Computed values

With PBEsol, we obtain for Ba2CdWO6 [Fm-3m] (at the lattice parameters of Ba2ZnWO6) a bulk modulus B of 206 GPa.